gallium antimonide (GaSb) in F-43m, Mg_Ga substitutional defect at a 30° Shockley partial with Ga core, Burgers vector 1/6⟨112⟩, line along ⟨110⟩, glide plane (111), core structure: glide set, with its core atoms paired along the line, one defect per 17.3 Å of line by DFT-r2SCAN → distance from Mg to its nearest atom (in the bulk, charge -1) 2.74 Å, Löwdin charge of Mg (in the bulk, charge -1) 1.35 e
Ag in Fm-3m, Mg_Ag at the 1/2⟨110⟩ edge dislocation, Burgers vector 1/2⟨110⟩, line along ⟨112⟩, glide plane (111), one defect per 9.9 Å of line by DFT-PBEsol → distance from Mg to its nearest atom (in the bulk) 2.87 Å, Löwdin charge of Mg (in the bulk) 0.94 e
AlP in F-43m, Mg on Al's site at the Al core of the 30° Shockley partial, Burgers vector 1/6⟨112⟩, line along ⟨110⟩, glide plane (111), core structure: glide set, with its core atoms paired along the line, one defect per 15.5 Å of line by DFT-r2SCAN → distance from Mg to its nearest atom (at the core, charge +1) 2.42 Å, Löwdin charge of Mg (at the core, charge +1) 1.45 e, distance of its best site from the core's centre (charge +1) 0.5 Å, excess Voronoi volume of its best site in the clean core (charge +1) 4.0 %